{"formula": "Si(100)-(2×1), with one NH2 and one H on each dimer, and every NH2 on the same side of the row", "case": "reaction N-H* + GaMe3 → N-GaMe2* + CH4 (first ligand exchange), 1.18 nm² cell", "xc": "RPBE//r²SCAN+rVV10", "remark": "r2SCAN+rVV10 missed its lab check on barriers", "barrier height ΔE‡ referenced to the adsorbed reactant state [eV]": 1.10, "saddle-point energy relative to the reactant asymptote [eV]": 1.16, "reverse barrier from the adsorbed products [eV]": 1.90, "overall ΔE‡ including the desorption step (greatest rise from any state to any that follows it) [eV]": 1.16}